Simulation summary

- Hg$_{3}$SeS$_{2}$(0 0 1) slab (Cmc2$_{1}$, no. 36), top layer half a plane of Hg, then Hg: r²SCAN+rVV10 work function 5.34 eV
- Al$_{3}$Gd(01-12) slab (R-3m, no. 166), top layer 2 Al, then GdAl: r²SCAN work function 4.12 eV